Calculated properties

Calculations on a Ta3B4 contact on AlGaN2 (10-10) with r²SCAN with HSE06 band edges (remark: this method failed its lab check) yield a φBn of 1.71 eV and a φBp of 2.47 eV.
Calculations on Sc3In on Ge(111) with r²SCAN with HSE06 band edges (remark: this method failed its lab check) yield a φBn of 0.38 eV and a φBp of 0.27 eV.
Calculations on a ZrSi2 contact on Si (001), with Cl segregated at the interface with r²SCAN with HSE06 band edges (remark: this method failed its lab check) yield a φBn of 0.34 eV and a φBp of 0.78 eV.
With r²SCAN+rVV10 with HSE06 band edges, we obtain for Ni(111) on ZrO2(100) (polar orthorhombic hafnia structure) a φBn of 1.56 eV. In the lab, Ni on ZrO2 shows a Schottky barrier for electrons of 3.2 eV (ALD film on (100) Si, internal photoemission).
Calculations on YSi (111) [Cmcm] on HgCdTe2 (100) [P-4m2] [zincblende (110)] with r²SCAN+rVV10 with HSE06 band edges (remark: this method failed a lab check: a barrier's change between two metals on one substrate) yield a φBn of -0.46 eV and a φBp of 0.89 eV.
Calculations on the a-Ti0.9Nb0.1O2.05–GaN interface with r²SCAN with hybrid band edges (remark: a learned potential made the glass; this method failed a lab check: barrier for electrons) yield a conduction band offset (CBO, barrier for electrons) of 0.612 eV.
Calculations on Ta2B (001) [I4/mcm] on AgLaOS (001) [P4/nmm] with r²SCAN+rVV10 with HSE06 band edges (remark: this method failed a lab check: a barrier's change between two metals on one substrate) yield a φBn of 0.88 eV and a φBp of 1.51 eV.
With r²SCAN+rVV10 with HSE06 band edges, we obtain for Ag(001) on GeO2(100) (rutile structure) a φBn of -0.30 eV.
Calculations on the a-Al0.7Sc0.3O1.29N0.14–Ga2AsP interface with r²SCAN with hybrid band edges (remark: a learned potential made the glass; this method failed its lab check) yield a conduction band offset (CBO, barrier for electrons) of 1.739 eV and a valence band offset (VBO, barrier for holes) of 2.416 eV.
Calculations on an Ag3Sb contact on AlGaN2 (10-10) with r²SCAN with HSE06 band edges (remark: this method failed its lab check) yield a φBn of 2.10 eV and a φBp of 2.09 eV.
Calculations on a VPd3 contact on AlSb (110) with r²SCAN with HSE06 band edges (remark: this method failed its lab check) yield a φBn of 0.95 eV and a φBp of 0.62 eV.
Calculations on Pt in place of Ti at the interface of TiSi(001) on Si(111) (1.95×10¹⁴ per cm²) with DFT (r2SCAN) (remark: another sort of site lies lower; an idealized interface; this method failed its lab check) yield an n-type SBH of 0.63 eV and a valence-band Schottky barrier of 0.14 eV.
With r²SCAN with HSE06 band edges, we obtain for a ScNi2 contact on BeTe (001) (remark: this method failed its lab check) a φBn of 1.61 eV and a φBp of 0.80 eV.
Calculations on a HfN contact on β-Ga2O3 (001) with r²SCAN with HSE06 band edges (remark: this method failed its lab check) yield a φBn of -0.14 eV and a φBp of 4.33 eV.
With r²SCAN+rVV10 with HSE06 band edges, we obtain for YSi2 (001) [I41/amd] on CdZnTe2 (001) [P-4m2] [zincblende (100)] (remark: this method failed a lab check: a barrier's change between two metals on one substrate) a φBn of 1.03 eV and a φBp of 0.50 eV.
Calculations on monolayer WS2 on TaN(110) with r²SCAN+rVV10 with HSE06 band edges (remark: this method failed a lab check: a barrier's change between two contacts, against spectra) yield a φBn of 0.497 eV and a φBp of 1.569 eV.
With r²SCAN+rVV10 with HSE06 band edges, we obtain for the Sr-terminated SrHfO3 (010) (orthorhombic perovskite structure)–RuAl (110) interface a φBn of 2.36 eV.
Calculations on the a-Sc2O3–SiGe3 interface with r²SCAN with hybrid band edges (remark: a learned potential made the glass; this method failed its lab check) yield a conduction band offset (CBO, barrier for electrons) of 2.177 eV and a valence band offset (VBO, barrier for holes) of 2.783 eV.
With r²SCAN with hybrid band edges, we obtain for amorphous Zr0.8Ti0.2O1.22N0.52 on GaN (remark: a learned potential made the glass; this method failed a lab check: barrier for electrons) a conduction band offset (CBO, barrier for electrons) of 0.373 eV.
Calculations on ScSe (100) [Fm-3m] on CdSe (10-10) [P63mc] with r²SCAN+rVV10 with HSE06 band edges (remark: this method failed a lab check: a barrier's change between two metals on one substrate) yield a φBn of -0.33 eV and a φBp of 1.79 eV.
Calculations on the Si2N2O (110) (sinoite structure)–Co (0001) interface with r²SCAN+rVV10 with HSE06 band edges yield a φBn of 4.17 eV.
Calculations on MoO2 (010) [P21/c] on MgO2H2 (0001) [P-3m1] with r²SCAN+rVV10 with HSE06 band edges (remark: this method failed a lab check: a barrier's change between two metals on one substrate) yield a φBn of 5.59 eV and a φBp of 0.96 eV.
With r²SCAN+rVV10 with HSE06 band edges, we obtain for the PbF2 (111) (fluorite structure)–Ta (110) interface (remark: the interface didn't stay intact) a φBn of 2.13 eV.
With r²SCAN+rVV10 with HSE06 band edges, we obtain for Cmcm HfTe5(021) on F-43m CdTe(110) (remark: this method failed a lab check: a barrier's change between two metals on one substrate) a φBn of 0.81 eV and a φBp of 0.48 eV.